Computed values

one-shot HSE06 on r2SCAN+rVV10 orbitals and geometries run on M-phase (P21/c) Hf0.5Zr0.5O2 (-101) film with 8 layers of metal ions and vacuum on both sides, alternating Hf/Zr planes, under +3% in-plane biaxial strain, no adsorbates (remark: not checked against measurements; the k-mesh can miss a band edge) finished: average ionization potential of the two surfaces = 7.29 eV, χ (mean of both faces) = 1.54 eV, computed band gap (counting any surface states) = 5.74 eV
ωB97M-V//ωB97X-D3(BJ) run on the gas-phase dissociation TeH(tBu) → Te(tBu) + H (remark: not checked against measurements) finished: energy required to break the bond at T = 0 K = 2.70 eV
BEEF-vdW + harmonic transition-state theory on rescaled rev-vdW-DF2 geometries and vibrations run on inward diffusion of B at the stepped Mo(321) surface, 1.8 B atoms/nm², from its most stable site on the surface to that up to 2.15 Å deep (remark: not checked against measurements) finished: log10 of the rate coefficient in 1/s at 200 °C = -9.0, log10 of the rate coefficient in 1/s at 300 °C = -5.3, log10 of the rate coefficient in 1/s at 400 °C = -2.6
r2SCAN run on VN (P-6m2), Co migration by the interstitial mechanism finished: net atomic charge of Co from Bader analysis, lowest-energy state = -0.06 e, magnetic moment of Co in the lowest-energy state = 0.0 Bohr magnetons, ΔV_rel (ground state) = 14.6 Å3, shortest Co–N interatomic distance in the most stable configuration = 1.77 angstrom, shortest Co–V interatomic distance in the most stable configuration = 2.19 angstrom
B3LYP-D4/C-PCM with no outer waters run on [Ru(NH3)5(H2O)]2+ in water, singlet octahedral complex finished: largest harmonic wavenumber = 3815 cm^-1
rev-vdW-DF2 run on the reaction Ta(NH2)Br2* + H* → Ta(NH2)Br* + HBr* on N-terminated ε-TaN(10-11) (remark: this method puts whole depositions too far uphill) finished: ΔE_rxn (species adsorbed separately) = 2.12 eV
scalar-relativistic Hartree-Fock run on pair of neutral Sc and Bi atoms in vacuum, state: lowest found, energy reference: free atoms (remark: not checked against measurements; lacks spin-orbit coupling, which matters here) finished: interatomic potential at 1.1 Å = 142.2 eV, interatomic potential at 1.2 Å = 98.89 eV, interatomic potential at 1.3 Å = 69.17 eV, interatomic potential at 1.4 Å = 48.22 eV, interatomic potential at 1.5 Å = 33.90 eV, interatomic potential at 1.6 Å = 24.09 eV
rev-vdW-DF2 run on bimolecular surface reaction of RuCl2(CO)3 and Si(CH3)3 adsorbates to RuCl(CO)3 and SiCl(CH3)3 adsorbates on the (0001) face of ruthenium (remark: this method missed its lab check; an earlier saddle may be higher) finished: energy barrier measured from the isolated adsorbed reactants = 1.45 eV